Calculated properties

r²SCAN gives tetragonal NbMo2N (#129) a total magnetic moment per atom of 0.00 μ_B/atom. r²SCAN gives monoclinic Sr2PdAg3 (#8) a total magnetic moment per atom of 0.00 μ_B/atom. r²SCAN gives orthorhombic Li4MgP2 (#25) a total magnetic moment per atom of 0.00 μ_B/atom. Experiment gives Mn3SnN (Pm-3m) a saturation moment per atom of 0.396 μB (perovskite, ferromagnetic, per Mn atom). r²SCAN predicts that Mn3SnN antiperovskite (remark: the magnetic order is undecided) has a total magnetic moment per atom of 0.00 μ_B/atom. PBEsol predicts that tetragonal CsCd4SnSb2 (#123) has a total magnetic moment per atom of 0.00 μ_B/atom. r2SCAN+rVV10 gives orthorhombic GaTeF (#58) a total magnetic moment per atom of 0.00 μ_B/atom. r²SCAN gives Th2Be2AlSi (Imm2) a total magnetic moment per atom of 0.00 μ_B/atom. r²SCAN predicts that orthorhombic Na8(HPO4)(PO4)2 (#31) has a total magnetic moment per atom of 0.00 μ_B/atom. BEEF-vdW predicts that CrB-type HfAl has a total magnetic moment per atom of 0.00 μ_B/atom. r2SCAN+rVV10 predicts that cubic Rb2KBiBr6 (#225) has a total magnetic moment per atom of 0.00 μ_B/atom. r²SCAN gives hexagonal FeCN2 (iron carbodiimide) (#194) a total magnetic moment per atom of 0.00 μ_B/atom. r²SCAN predicts that TiP-type zirconium monophosphide has a total magnetic moment per atom of 0.00 μ_B/atom. r2SCAN+rVV10 gives tetragonal CeNH (#129) a total magnetic moment per atom of 0.00 μ_B/atom. r²SCAN predicts that orthorhombic Zr2Be3Si (#59) has a total magnetic moment per atom of 0.00 μ_B/atom. r2SCAN+rVV10 gives tetragonal CaMgSiO4 (calcium magnesium orthosilicate) (#82) a total magnetic moment per atom of 0.00 μ_B/atom. r²SCAN predicts that Ti2O3(OH)2·2H2O (Pmn21) has a total magnetic moment per atom of 0.00 μ_B/atom.